DFT results

## SrGe2I6, neutral I vacancy defect (next to 1 Ge and 2 Sr) in a sheet, 27-atom host supercell
r2SCAN results
remark: doubtful
E_vac − E_VBM: 4.94 eV

## VSe2 [P-6m2], sheet, 1 layer
SCAN+rVV10 results
E_vac − E_VBM: 5.90 eV

## ZrS2I2 [P-1], sheet, 2 layers
LDA results
E_vac − E_VBM: 6.10 eV

## PbMg2S3 [#164], (11-20) slab, 5.7 Å thick film
r2SCAN results
E_vac − E_VBM: 4.60 eV

## Cr2MnAg2S6 [#12], (110) slab, 10.1 Å thick film
LDA+U results
E_vac − E_VBM: 5.48 eV

## BaBF5 [#31], (100) slab, 9.9 Å thick film
PBEsol+D3 results
E_vac − E_VBM: 7.79 eV

## YInI6, neutral I vacancy in a sheet, 32-atom cell
r2SCAN results
E_vac − E_VBM: 5.30 eV

## Ge4SSe3, substitutional B on the Ge site (site 3 of 4) in a sheet, 1 in every 16 substituted
HISS results
E_vac − E_VBM: 3.62 eV

## MgBaPF [#129], (100) slab, 8.6 Å thick film
r2SCAN results
E_vac − E_VBM: 3.78 eV

## ScAlCl6 [R3], sheet, 1 layer
rev-vdW-DF2 results
E_vac − E_VBM: 8.14 eV

## CuBi3O6 [P2/m], (110) surface, 12.6 Å film
PBEsol results
E_vac − E_VBM: 5.30 eV

## TiSiO4 [P21/c], (010) surface, 8.8 Å film
HISS results
E_vac − E_VBM: 9.65 eV